Simulation summary

1. bulk AlN (P63mc) in which scandium occupies 2.78% of the aluminum positions (impurity density 1.3×10²¹ cm⁻³), periodic array of neutral dopants, at the undoped r2SCAN lattice, no spin-orbit coupling: HSE06 on r²SCAN geometries (remark: not checked against measurements) center of the conduction-band Sc d level relative to the valence band edge 6.42 eV, lower edge of the Sc d level in the conduction band relative to the VBM 6.02 eV, top of the Sc-derived d level resonant in the conduction band, referenced to Ev 6.73 eV, filling fraction of the Sc d band within the conduction band 0.0 %, projection of the conduction-band Sc d level onto the Sc atom 58 %
2. Sc-substituted InGaZnO4 (R3m, 11.1% of the Ga sublattice, 1.4×10²¹ cm⁻³), crystal with Ga and Zn in separate layers, periodic array of neutral dopants, at the undoped r2SCAN lattice, no spin-orbit coupling: LAK on r²SCAN geometries (remark: not checked against measurements) center of the conduction-band Sc d level relative to the valence band edge 5.54 eV, lower edge of the Sc d level in the conduction band relative to the VBM 5.19 eV, top of the Sc-derived d level resonant in the conduction band, referenced to Ev 6.17 eV, filling fraction of the Sc d band within the conduction band 0.0 %, projection of the conduction-band Sc d level onto the Sc atom 60 %